| crystal | symmetry | method | slope of ln(magnetic moment) vs. ln(volume) | hydrostatic bulk modulus [GPa] |
|---|---|---|---|---|
| V₂IrPd | P4/mmm | DFT (r2SCAN) | 5.89 | 210 |
| La₃MnAlS₇ | P6₃ | DFT (r2SCAN) | 0.17 | 59.6 |
| Sr₂LaY | P4mm | DFT (r2SCAN) | 0.01 | 18.9 |
| CoNiIr₂ | C2/m | DFT (r2SCAN) | 1.88 | 269 |
| NbV₈Al₂ | C2/m | DFT (r2SCAN) | 5.94 | 122 |
| Ba₄Mn₃ScO₁₂ | R3̄m | r2SCAN+U | 0.50 | 124 |
| Ta₂VSe₆ | C2/m | r2SCAN+rVV10 | 0.84 | 28.1 |
| CaMnTi(PO₄)₃ | Cc | r2SCAN+U | 0.14 | 128 |